Crystal  Space group  System  Method  Result
Al5BN3As3  #156  C substituting for N (C_{N}) (site 1 of 3), sublattice concentration 1/12  DFT (r2SCAN)  unit-cell parameter a 3.403 Å; cell length c 17.47 Å; mean dopant–neighbour distance over the 4 closest atoms 1.984 Å; change in average atomic volume -0.287 %
La2Ru3Fe  #166  Ba substituting for La (Ba_{La}), sublattice concentration 1/8  DFT-PBEsol  unit-cell parameter a 5.459 Å; cell length c 12.55 Å; mean dopant–neighbour distance over the 16 closest atoms 3.218 Å; change in average atomic volume 0.969 %